C$_{22}$H$_{18}$O$_8$Zn (C2, #5) | r2SCAN+rVV10 | electron band mass 4.10 m₀
Na$_2$Pu$_2$O$_7$ (C2/m, #12) | r2SCAN+U | total magnetic moment per atom 0.00 μ_B/atom
BaIrIn (P21/c) | r2SCAN | In quadrupolar coupling constant C$_Q$ (absolute value) 529 MHz | highest-frequency In NQR line 87.5 MHz
Ca2Pd3PtSn4 (P-4m2) | r2SCAN | plasma frequency ω$_p$ 5.11 eV | Fermi velocity v$_F$ (rms) 7.31 ×10⁵ m/s | ρλ 14.1 ×10⁻¹⁶ Ω m² | ω$_p$,min 3.32 eV | largest intraband plasma frequency 5.80 eV | ρλ product along the best axis 10.7 ×10⁻¹⁶ Ω m²
Ac4AuS7 (C2/m) | r2SCAN+rVV10 | real relative permittivity (n² − k²) at 633 nm 6.4 | imaginary relative permittivity (2nk) at 633 nm 0.46
Co$_{13}$Pt$_3$ (P-6m2, #187) | r2SCAN | total magnetic moment per atom 1.60 μ_B/atom
V$_3$CrAl (C2/m, #12) | r2SCAN | plasma frequency ω$_p$ 2.45 eV | Fermi velocity v$_F$ (rms) 1.72 ×10⁵ m/s | ρλ 15.7 ×10⁻¹⁶ Ω m² | ω$_p$,min 1.34 eV | largest intraband plasma frequency 3.77 eV | ρλ product along the best axis 7.13 ×10⁻¹⁶ Ω m²
Ba2Ir3O10 (C2/m) | r2SCAN | stiffness coefficient c$_{11}$ 268 GPa | stiffness coefficient c$_{12}$ 93.8 GPa | stiffness coefficient c$_{13}$ 74.4 GPa | stiffness coefficient c$_{22}$ 221 GPa | stiffness coefficient c$_{23}$ 90.2 GPa | stiffness coefficient c$_{33}$ 190 GPa
MoNiPt$_2$ (Pmmm, #47) | r2SCAN | L* (CIELAB colour) 86 | CIELAB a* (+ red, − green) -2 | b* coordinate in CIELAB colour space -1 | C* value in CIELAB color space 2
Ru$_4$AlGe$_3$ (P4/mmm, #123) | r2SCAN | stiffness coefficient c$_{11}$ 434 GPa | stiffness coefficient c$_{12}$ 130 GPa | stiffness coefficient c$_{13}$ 130 GPa | stiffness coefficient c$_{33}$ 429 GPa | stiffness coefficient c$_{44}$ 25.8 GPa | stiffness coefficient c$_{66}$ 64.2 GPa
Pd$_4$PtCu (P2/m, #10) | r2SCAN | calculated band gap 0.00 eV
Ba$_2$CrSe$_4$ (Pnma, #62) | r2SCAN+rVV10 shifted to the HSE06 gap | calculated E$_{onset}$ − E$_g$ 0.22 eV | E$_{onset}$ (direct absorption, α = 10/μm) 1.41 eV | direct contribution to the absorption coefficient at 589 nm 15 per μm | photovoltaic efficiency limit of a 0.5 μm film from direct optical transitions 28.1 %
Sc$_4$As$_3$P (Cmmm, #65) | r2SCAN | Sc 3d electron count per atom (filled states) 1.8 | As 4s electron count per atom (filled states) 1.6 | mean energy of the filled arsenic 4s states measured from the Fermi level -10.69 eV | As 4p electron count per atom (filled states) 4.1 | mean energy of the filled arsenic 4p states measured from the Fermi level -2.59 eV | P 3p electron count per atom (filled states) 4.1
C$_5$H$_9$N$_2$O$_8$Yb (C222$_1$, #20) | HSE06 | calculated E$_g$ (direct) 4.82 eV
SrNi5Sn3 (Cmcm) | r2SCAN | bandgap calculated with spin–orbit coupling (SOC) 0.00 eV
CoRhF$_6$ (C2, #5) | r2SCAN+U | local magnetic moment on Co 2.72 Bohr magnetons | local magnetic moment on Rh 0.54 Bohr magnetons
MgZnO$_2$ (P3m1, #156) | r2SCAN | average partial charge on magnesium by Bader partitioning 1.75 e | average partial charge on zinc by Bader partitioning 1.23 e | average partial charge on oxygen by Bader partitioning -1.49 e
LiThPt (P4/nmm, #129) | r2SCAN | cell volume per atom 21.9 A^3/atom
Pd2AgAu (R3m) | r2SCAN | volume-specific absorption cross-section σ$_{abs}$/V of a small sphere in H₂O (400–700 nm) 21 μm²/μm³ | volume-specific absorption cross-section σ$_{abs}$/V of a small sphere in H₂O (700–1350 nm) 3.8 μm²/μm³
Na$_2$BaCrO$_4$ (I-42m, #121) | r2SCAN+U | total magnetic moment per atom 0.00 μ_B/atom
Cu2SnS3 (Imm2) | r2SCAN | average partial charge on copper by Bader partitioning 0.54 e | average partial charge on tin by Bader partitioning 1.46 e | average partial charge on sulfur by Bader partitioning -0.85 e
Sc2BiO (P4/nmm) | r2SCAN | zz component of the Bi electric-field-gradient tensor in its principal axis system 3.93 ×10²¹ V/m² | Bi-site field-gradient asymmetry parameter 0.00 | Bi quadrupolar coupling constant C$_Q$ (absolute value) 40.1 MHz | highest-frequency Bi NQR line 6.68 MHz | zz component of the O electric-field-gradient tensor in its principal axis system -1.85 ×10²¹ V/m² | O-site field-gradient asymmetry parameter 0.00
C$_8$H$_6$Cl$_4$CuN$_4$ (P2$_1$/c, #14) | r2SCAN+rVV10 | electron effective mass along [010] 3.8 m₀
Ca$_2$MgZnBi$_4$ (I-4m2, #119) | r2SCAN+rVV10 | unscreened Drude plasma energy 4.30 eV | minimum unscreened ħω_p over polarizations 0.73 eV | lowest plasmon energy 13.18 eV | α$_s$ (opaque sample) 48 % | light transmittance τ$_v$ of a 10 nm layer 29 % | width of the energy range where the principal components of Re ε differ in sign 1.08 eV
K2Mg2(SO4)3 (P213) | r2SCAN | energy separation between the two highest valence bands 0.00 eV
MgIn5Sn (P4/mmm) | r2SCAN | unscreened Drude plasma energy 7.42 eV | minimum unscreened ħω_p over polarizations 7.31 eV | lowest plasmon energy 11.48 eV | LSPR quality factor −ε′/ε″ (λ = 633 nm) 1.7 | α$_s$ (opaque sample) 16 % | light transmittance τ$_v$ of a 10 nm layer 14 %
TlMnNbTe$_3$ (P2$_1$/m, #11) | r2SCAN+rVV10 | DOS(E$_F$) 0.21 per eV per atom
Cd$_3$O$_2$(SO$_4$) (P-1, #2) | r2SCAN | enthalpy of formation -1.42 eV per atom
CuSn$_2$Sb$_3$ (Cc, #9) | r2SCAN+rVV10 | plasma frequency ω$_p$ 1.04 eV | Fermi velocity v$_F$ (rms) 4.62 ×10⁵ m/s | ρλ 222 ×10⁻¹⁶ Ω m² | ω$_p$,min 0.75 eV | largest intraband plasma frequency 1.30 eV | ρλ product along the best axis 149 ×10⁻¹⁶ Ω m²
TlRhO$_2$ (P2$_1$/m, #11) | r2SCAN+rVV10 | density of states effective mass of holes 12 m₀ | hole effective density of states (Nv) at 300 K 1.1e+21 per cm³ | energy separation between the two highest valence bands 0.21 eV
PbY$_2$O$_4$ (Fd-3m, #227) | r2SCAN shifted to the HSE06 gap+SOC | E$_{onset}$ (direct absorption, α = 10/μm) 3.71 eV | direct contribution to the absorption coefficient at 589 nm 0.00 per μm | photovoltaic efficiency limit of a 0.5 μm film from direct optical transitions 0.5 %
C$_6$H$_4$N$_2$O (P2$_1$/c, #14) | r2SCAN+rVV10 | zz component of the O electric-field-gradient tensor in its principal axis system 24.7 ×10²¹ V/m² | O-site field-gradient asymmetry parameter 0.62 | O quadrupolar coupling constant C$_Q$ (absolute value) 15.3 MHz | highest-frequency O NQR line 4.31 MHz